Computed values

pristine RuAl(110), surface Ru atom (bonded to 6 Al and 4 Ru, and to Si and Cl of the adsorbate; 0.2 Å above the adsorbate-free surface's top heavy atom) beside reacted SiMe3Cl (split into C2H6Si (on Ru), CH3 (on Ru) and Cl (on Al and Ru)), coverage 1.00 per nm²; r2SCAN on r2SCAN+rVV10 geometries (remark: other products may be lower); Bader charge of Ru (ground state): -1.61 e; Bader charge of Ru (with the core hole, counting its charge): -1.47 e
adsorbate-free Ru (0001) facet, surface Ru atom (bonded to 9 Ru, and to Cl of the adsorbate; level with the adsorbate-free surface's top heavy atom; one of 3 alike) beside reacted BCl3 (split into BCl2 (on Ru) and Cl (on Ru)), coverage 0.99 per nm²; r2SCAN on r2SCAN+rVV10 geometries (remark: other products may be lower); Bader charge of Ru (ground state): 0.08 e; Bader charge of Ru (with the core hole, counting its charge): -0.20 e
Si(100)-(2×1), with one Cl on each dimer atom, Ru atom (in O4Ru; bonded to 4 O, and to Si of the surface) of reacted RuO4 (split into Ru (on Si) and 4 × O (on Si)), coverage 0.85 per nm²; r2SCAN on r2SCAN+rVV10 geometries (remark: other products may be lower; less sure, as electrons probably drifted into a level that the hole pulls down); Bader charge of Ru (with the core hole, counting its charge): 0.34 e; adsorbate's gain of Bader electrons with the core hole (which overstates the charge transfer): 0.84
Nb (Im-3m), Ru migration by the interstitial mechanism; r²SCAN; Bader charge of Ru (in the lowest state): -1.53 e; magnetic moment of Ru (in the lowest state): 0.0 μB; relaxation volume (in the lowest state): 22.9 Å³; shortest Ru-Nb distance (in the lowest state): 2.32 Å
TaSi₂ (P6₂22), ruthenium substitutional on tantalum; r²SCAN; Bader charge of Ru: -0.59 e; magnetic moment of Ru: 0.0 μB; relaxation volume: -5.1 Å³; shortest Ru-Si distance: 2.56 Å; shortest Ru-Ta distance: 3.25 Å
V2N (P-31m), interstitial Ru; r²SCAN; Bader charge of Ru: -1.47 e; magnetic moment of Ru: 0.0 μB; relaxation volume: 18.4 Å³; shortest Ru-V distance: 2.13 Å
Ru atom inserted into amorphous Nb₂O₅, charge +4, mean over cells' lowest sites; r²SCAN (remark: a learned potential made the glass); Bader charge of Ru: 1.90 e; net spin moment: 2 μB
Ru atom inserted into amorphous HfAl₂O₅, charge 0, mean over cells' lowest sites; r²SCAN (remark: a learned potential made the glass); Bader charge of Ru: 0.24 e; net spin moment: 0 μB